Simulation summary

Compound; Space group; System; Method; Result; experimental value
Ti2Cu2Rb2P3N; Fmm2, #42; -; GGA-PBEsol; volume 22.2 Å³/atom; -
AlTc2; I4/mmm, #139; neutral Al-site vacancy, 27-atom supercell; AM05; density of states within about 0.4 eV of the Fermi level 0.523 states/eV per atom; -
TaSi2C2Sn; P3m1, #156; -; r²SCAN; density of states within about 0.2 eV of the Fermi level 0.508 states/eV per atom; -
TiHfO4(010); Pc, #7; 15.8 Å slab; GGA-PBEsol; surface energy 0.79 J/m2; -
AgO4I; I-42m; -; r2SCAN+rVV10; "calculated widest gap near the Fermi level 1.670 eV; calculated gap between filled and empty levels 0.416 eV"; AgO4I (I41/a): band gap 1.69 eV (direct)
quartz (SiO2); P3_121, #152; Sb substitutional on Si, 11.1% Sb-doped; GGA-PBEsol; "lattice constant c 5.389 Å; mean distance from the doped site to its 4 nearest neighbours 1.971 Å; change in volume per atom 6.601 %"; -
zinc-blende SiSn(110); -; film thickness: 12.7 Å, termination: H; LAK; ionization energy 4.71 eV; -
Fe2SbAsS2; P-1, #2; -; GGA-PBEsol; formation energy -0.53 eV/atom; -
Ti; -; film with its surfaces parallel to the (10-10) planes, approx. thickness 14 Å, Mo instead of the outermost Ti; GGA-PBE; calculated band gap 0.00 eV; -
AlAs(110); -; 4.0 Å slab; LDA; calculated smallest direct gap 2.077 eV; bulk AlAs (F-43m): smallest direct gap 3.1 eV (300 K, at Gamma)
corundum-type Ti2O3(10-11); -; 4.2 Å slab; BLYP; electron affinity 2.83 eV; -
Al3CoTi2(110); P4mm, #99; 4.1 Å slab; GGA-PBE; density of states within about 0.2 eV of the Fermi level 1.155 states/eV per atom; -